Calculated properties

r2SCAN+D3(BJ) predicts that Re2MoS5Se (Cm, monoclinic) has a mean distance from the Re site to its 6 nearest neighbours of 2.397 Å.